Computed values

Within r²SCAN, an ordered alloy with Te on 1 of 16 Mo sites in Mo (Im-3m) (neutral Mo15Te cell of symmetry Pm-3m, in tension along [100], other stresses relaxed) is found to have an ε$_{trans}$ (⊥ load, ⊥ [010]) at ε$_{axial}$ = +13.4% of -4.0 %, an ε$_{trans}$ (⊥ load, ⊥ [010]) at ε$_{axial}$ = +15% of -4.6 % and an ε$_{trans}$ (⊥ load, ⊥ [010]) at ε$_{axial}$ = +17.5% of -5.7 %.